First-principles data

DFT-r2SCAN gives LaTiN2 (Pmmn) a shear modulus μ of 86 GPa and a Young's modulus of 221 GPa.
DFT-r2SCAN predicts that Sc7Ir2S2 (Imm2) has a shear modulus μ of 44 GPa and a Young's modulus of 115 GPa.
r2SCAN+rVV10 predicts that PbYCuS3 (lead yttrium copper sulfide) (No. 62) has a shear modulus μ of 33 GPa and a Young's modulus of 84 GPa.
r2SCAN+rVV10 gives Cs2SiSe2S (C2/m) a shear modulus μ of 7 GPa and a Young's modulus of 19 GPa.
DFT-r2SCAN gives NbWNi6 (Pmm2) a shear modulus μ of 96 GPa and a Young's modulus of 255 GPa.
r2SCAN+rVV10 gives Sc3Pt2 (P4/mbm) a shear modulus μ of 26 GPa and a Young's modulus of 73 GPa.
r2SCAN+U gives ScV2O6 (scandium vanadium oxide) (No. 2) a shear modulus μ of 71 GPa and a Young's modulus of 182 GPa.
DFT-r2SCAN gives TbScS3 (terbium scandium sulfide) (No. 62) a shear modulus μ of 39 GPa and a Young's modulus of 101 GPa.
DFT-r2SCAN predicts that Ni2InGe (nickel indium germanide) (No. 11) has a shear modulus μ of 49 GPa and a Young's modulus of 130 GPa.
r2SCAN+rVV10 predicts that Zn3V2O8 (zinc vanadium oxide) (No. 64) has a shear modulus μ of 55 GPa and a Young's modulus of 145 GPa.
r2SCAN+rVV10 predicts that the Mg-Ag-Bi compound MgAgBi (No. 216) has a shear modulus μ of 19 GPa and a Young's modulus of 51 GPa.
DFT-r2SCAN predicts that Sr2GeSe2S2 (No. 40) has a shear modulus μ of 20 GPa and a Young's modulus of 52 GPa.